Computed values

Ge-doped monoclinic ZrO2 (P21/c) with 18.8% of cation sites substituted (fully relaxed, single Zr26Ge6O64 SQS) was studied in r2SCAN+rVV10 (remark: the monoclinic phase is strongly distorted), where its mean static permittivity (at fixed strain) equals 20.1, its lowest principal static permittivity (at fixed strain) equals 16.2, its middle principal static permittivity (at fixed strain) equals 20.0 and its highest principal static permittivity (at fixed strain) equals 24.2.
Within r2SCAN+rVV10, amorphous HfO2 with 1.7 Br per nm² put in place of OH, relative to a starting surface with 6.7 OH per nm² (1.20 nm^2 surface supercell) (remark: a rebuilt layer, which a real surface needn't reach; one patch of a glass that a learned potential made) is found to have a mean Bader charge before the modification (surface Hf bonded to 1 Br of the added atoms) of 2.71 e, a mean Bader charge after the modification (surface Hf bonded to 1 Br of the added atoms) of 2.67 e, a mean length of the intact back bonds to O before the modification (surface Hf bonded to 1 Br of the added atoms) of 2.123 Å and a mean length of the intact back bonds to O after the modification (surface Hf bonded to 1 Br of the added atoms) of 2.170 Å.
an α-In2Se3-type monolayer of In2Se3 (at -2% biaxial strain, uniform polarization reversal at fixed lattice) was studied in GGA-PBEsol (remark: not checked against measurements), where its switching barrier equals 24.17 meV per 5-atom cell.
Within r2SCAN+rVV10, a regular Si-Si bond near the interface of nitrided SiO2 on Si(001) (1.2 Å into the Si from interface 1, total charge 0, reaction: Si-Si + H2S → Si-SH + H-Si) (remark: one path at one site in one model; not checked against measurements) is found to have an energy of the initial state relative to the neutral site alone and H2S in the gas of -0.35 eV, an energy of the transition state relative to the neutral site alone and H2S in the gas of 1.44 eV and an energy of the final state relative to the neutral site alone and H2S in the gas of 0.50 eV.
Within transition-state theory on ωB97M-V//r2SCAN+rVV10, the reaction Cl* + SiH3Me → H* + SiH2MeCl (SiH3Me = methylsilane) on Si(100) (2×1) reconstructed surface with every dimer atom capped by one Cl (A = 1.18 nm², P = 10 Pa) (remark: r2SCAN+rVV10 missed its lab check on sticking probabilities) is found to have a log10 of the net rate per site in s⁻¹, ignoring competing reactions (150 °C) of -15.8, a log10 of the net rate per site in s⁻¹, ignoring competing reactions (250 °C) of -12.7, a log10 of the net rate per site in s⁻¹, ignoring competing reactions (350 °C) of -10.5 and a log10 of the net rate per site in s⁻¹, ignoring competing reactions (450 °C) of -8.9.
the elementary step Mo(NH)Cl2* → Mo(HCl)NCl* on β-Mo2N(001) with Mo/N termination was studied in rev-vdW-DF2 (remark: this method missed its lab check; only an estimate, as no saddle converged), where its activation barrier from the adsorbed reactant equals 2.04 eV.
one Pd atom on free-standing monolayer 1T-HfSe2 with one Se vacancy in the upper face was studied in r2SCAN+rVV10 (remark: this method missed its lab check), where its binding energy (at its deepest site, against the free atom, positive if bound) equals 5.40 eV, its energy relative to the free atom (at the transition state for passing through) equals -3.40 eV, its energy relative to bulk Pd (at its deepest site) equals -0.96 eV, its energy relative to bulk Pd (at the transition state for passing through) equals 1.04 eV, its energy relative to an adatom on the pristine sheet (at its deepest site) equals -1.79 eV and its energy relative to an adatom on the pristine sheet (at the transition state for passing through) equals 0.21 eV.
An O atom (bonded to 4 In; 3.84 Å from the defect) at an O vacancy (charge +2; the missing O was bonded to 4 In; nearest metals In at 2.3 Å, In at 2.5 Å, In at 2.6 Å, In at 2.7 Å and Zn at 3.2 Å) in amorphous In-Zn oxide (In:Zn = 5:1) was studied in HSE06 on r2SCAN geometries (remark: such values missed their lab check; a learned potential made the glass), where its quadrupole coupling C_Q of ¹⁷O equals -3.30 MHz.
SiH3 adlayer on the Si-terminated NiSi2 (111) facet (cell cross-section 1.15 nm^2) was studied in rev-vdW-DF2, where its work function (7.8 per nm²) equals 4.66 eV, its mean Bader charge per adsorbate (7.8 per nm²) equals 0.07 e, its work function (8.7 per nm²) equals 4.73 eV, its mean Bader charge per adsorbate (8.7 per nm²) equals 0.07 e, its work function (9.5 per nm²) equals 4.80 eV and its mean Bader charge per adsorbate (9.5 per nm²) equals 0.07 e.
Within r2SCAN+rVV10, the reaction B-N + HF → B-F + H-N of one molecule with one B-N bond in amorphous SiBCN network in which 8% of the atoms are hydrogen (simulation cell Si28B24N54C8H10) (attack on B bonded to 3 N, cleaving one typical 1.43 Å bond to N that links 3 B, at 111° and 123° to that bond) (remark: this method missed its lab check on reaction energies; the glass is a bond-switching model; this glass's gap and easiest reactions may be those of defects; the attacked bond doesn't fully break) is found to have a reaction energy (from the free gas and the empty glass, negative if favourable) of -0.15 eV.
the O site occupied by N in a stack of amorphous Al2O3 between two TaN(001) contacts (2.1 Å from the outermost electrode layer at interface 1, site with 2 Al + 1 Ta nearest neighbours, areal density 8.0×10¹³ cm⁻²) was studied in GGA-PBEsol (remark: one site in one model; not checked against measurements), where its formation energy at the electrode's Fermi level (against N2 molecules and O2 molecules) equals 2.66 eV.
the transition state of the gas-phase abstraction TiI4 + H → TiI3 + HI (doublet path) was studied in ωB97X-D3(BJ), where its magnitude of the imaginary frequency equals 173 cm-1, its total Hirshfeld charge on the first reactant's atoms equals -0.03 e and its net spin population on the first reactant's atoms equals 0.15.
the aqueous cleavage of the Si-C bond of Si(OH)F2-CH3 (a cluster model of a low-k organosilicate) by HF2⁻ (3 further explicit waters, etchant at 1 mol/L, associative path) was studied in ωB97M-V/SMD//B3LYP-D4 (remark: this method missed its lab check; the change with temperature is unreliable; B3LYP-D4 and ωB97M-V disagree, so the saddle may be misplaced), where its Gibbs energy barrier at 80 °C (largest rise from the reactants or any minimum reached first) equals 132.8 kJ/mol and its log10 of the Eyring rate per bond in s⁻¹ (80 °C, 1 mol/L of etchant) equals -6.8.
Within optB88-vdW//rev-vdW-DF2, the formation of adsorbed hydrogen and iodine atoms from adsorbed HI on silicon-terminated hexagonal MoSi2(10-11) (remark: not checked against measurements; the surface itself rearranges) is found to have a reaction energy (each species adsorbed separately) of -1.66 eV.
single vanadium adatom on suspended monolayer MoSe2 (1H polytype) without defects was studied in HSE06+rVV10 on r2SCAN+rVV10 geometries (remark: the same calculation in r2SCAN+rVV10 missed its lab check; the top is a crossing of two electronic states), where its energy relative to the free atom (at the transition state for passing through) equals -0.34 eV.
A Ga atom (bonded to 4 O; 3.98 Å from the defect) at an O vacancy holding one H (charge +1; as H on metal; the missing O was bonded to 1 In, 1 Ga and 1 Zn; nearest metals Zn at 1.9 Å, In at 2.1 Å, Ga at 2.7 Å, Zn at 3.4 Å and Zn at 3.4 Å) in InGaZnO4 in a low-density amorphous state at 5.53 g/cm³ was studied in r²SCAN (remark: such values missed their lab check; a learned potential made the glass; includes a lasting rearrangement of the glass), where its quadrupole coupling C_Q of ⁷¹Ga equals 17.3 MHz and its field-gradient asymmetry η equals 0.65.